Calculated properties

amorphous SiO2 with 4.1 OH per nm², carrying the product of O-H* + MoO2Br2 → O-MoO2Br* + HBr, H2 adsorbed, 1.45 nm² cell by transition-state theory on optB88-vdW//r2SCAN+rVV10 (remark: not checked against measurements; one patch of a glass that a learned potential made; the slab has a lower form) => Arrhenius activation energy Ea,des for desorption of the intact molecule, T = 250 °C 0.08 eV, lg(k_des/s⁻¹), molecular desorption, T = 150 °C 12.1, lg(k_des/s⁻¹), molecular desorption, T = 250 °C 12.3, lg(k_des/s⁻¹), molecular desorption, T = 350 °C 12.4, lg(k_des/s⁻¹), molecular desorption, T = 450 °C 12.4
(0001) surface of ruthenium with every fcc hollow occupied by one hydrogen atom, surface Ru atom (bonded to 3 H and 9 Ru, and to N of the adsorbate; 0.1 Å above the adsorbate-free surface's top heavy atom) beside intact adsorbed 1,2,4-triazole, coverage 0.99 per nm² by r2SCAN ΔSCF on r2SCAN+rVV10 geometries (remark: its lab check passed, but had no case like this) => binding energy Eb of the ruthenium 3d5/2 level with respect to the Fermi energy after calibration to one experimental line 279.96 eV, ΔEB(Ru 3d5/2) relative to the substrate line -0.03 eV, initial-state contribution to the substrate-referenced ruthenium 3d5/2 binding-energy shift 0.06 eV, Ru 3d5/2 core-level shift from the substrate line (final-state part only) -0.09 eV